compound & system & functional & remark & log10 of the equilibrium constant at 25 °C \\
\hline
the aqueous equilibrium [TaO(OH)3(H2O)2] + C2F3O2⁻ + H⁺ ⇌ [Ta(C2F3O2)(OH)4(H2O)] + H2O & ligand, in any protonation state: trifluoroacetate & r²SCAN-D4/SMD//B3LYP-D4 with 12 explicit outer waters & not checked against measurements, and ωB97M-V/SMD's mean absolute error on binding constants is 1.8 log units & 3.1 \\